[r²SCAN] Ti₂PdCu₂Zn₂ (R3̄m): resistivity times mean free path along worst axis = 23.4 ×10⁻¹⁶ Ω m²
[r²SCAN] Ba₂SrTaO₆ (C2/m): resistivity times mean free path along worst axis = 69.0 ×10⁻¹⁶ Ω m², spin polarisation of current = -100 %